Simulation summary

[optB86b-vdW] TiOI2 in Imm2, No. 44: density = 5.07 g cm⁻³, ΔE vs. competing phases = 114 meV atom⁻¹
[r2SCAN] LuMo6Se8 in R-3: density = 7.52 g cm⁻³, ΔE vs. competing phases = 33 meV atom⁻¹, cohesion energy = 4.69 eV atom⁻¹, DOS at the Fermi level = 0.49 per eV per atom
[r2SCAN] Ba(N3)I in P4/nmm, No. 129: density = 4.19 g cm⁻³, ΔE vs. competing phases = 34 meV atom⁻¹, cohesion energy = 4.33 eV atom⁻¹
[r2SCAN+rVV10] LiSmS2 in R-3m: density = 4.34 g cm⁻³, ΔE vs. competing phases = -2 meV atom⁻¹
[r2SCAN] Ca3ErGa2 intermetallic in Pmc21, No. 26: density = 4.28 g cm⁻³, ΔE vs. competing phases = 30 meV atom⁻¹, DOS at the Fermi level = 0.68 per eV per atom
[r2SCAN] chromium phosphide (CrP4) in C2/c, No. 15: density = 3.75 g cm⁻³, cohesion energy = 3.72 eV atom⁻¹, DOS at the Fermi level = 0.18 per eV per atom
[r2SCAN] NiCuAl2 intermetallic in P4/mmm, No. 123: density = 5.97 g cm⁻³, ΔE vs. competing phases = 27 meV atom⁻¹, cohesion energy = 4.39 eV atom⁻¹, DOS at the Fermi level = 0.22 per eV per atom
[r2SCAN] LuIr3Si2 in P6/mmm: density = 14.07 g cm⁻³, ΔE vs. competing phases = 94 meV atom⁻¹, cohesion energy = 6.78 eV atom⁻¹, DOS at the Fermi level = 0.30 per eV per atom